Computed values

the reaction Ni(cyclo[C(CHCH3)CHCHCHCH])(EtCp)* → Ni(EtCp)* + cyclo[C(CHCH3)CHCHCHCH]* on Ni/Si-terminated NiSi(111)
functional: optB88-vdW//rev-vdW-DF2
remark: this method puts whole depositions too far uphill
energy of reaction with all species adsorbed separately: -1.11 eV

the gas-phase reaction In(NEt2) → In + NEt2
functional: ωB97M(2)//PBE0-D3(BJ)
remark: not checked against measurements; spin-orbit coupling is treated only roughly
bond dissociation enthalpy, ΔH_298: 249.2 kJ mol⁻¹